DFT results

Formula, Space group, Case, Method, Remark, Total energy with respect to the P3m1 configuration with 43% unlike-atom pairs [meV/atom]
Ta2MoSi2C5, P3m1, "P3m1 configuration, 21% heteroatomic pairs", rMS-RPBEl, doubtful: it includes the strain energy of another functional's geometry, -25.60